crystal & system & method & result \\
\hline
H/Ge(111) & neutral C atom on Ge's site, 1.25 nm² cell & r²SCAN+rVV10 & average bond length between C in the outermost atomic layer and its host neighbors 2.08 Å; d_mean of the C–host bonds, C in the 2nd atomic layer 2.06 Å; average bond distance ⟨r⟩ to the surrounding host atoms for C in the third atomic plane 2.09 Å; mean length of the C atom's bonds to the host (in the fourth atomic layer) 2.11 Å; mean length of the C atom's bonds to the host (in the eighth atomic layer) 2.12 Å \\
clean Si(001)-2×1, strained by −3.0% in its plane & neutral C atom on Si's site, 2.22 nm² cell & r²SCAN+rVV10 & mean length of the C atom's bonds to the host (in the top atomic layer) 1.83 Å; mean length of the C atom's bonds to the host (in the second atomic layer) 1.96 Å; mean length of the C atom's bonds to the host (in the third atomic layer (between the dimer rows)) 1.98 Å; mean length of the C atom's bonds to the host (in the fourth atomic layer (between the dimer rows)) 1.99 Å; mean length of the C atom's bonds to the host (in the fourth atomic layer (under a dimer row)) 1.95 Å; mean length of the C atom's bonds to the host (in the sixth atomic layer) 1.98 Å \\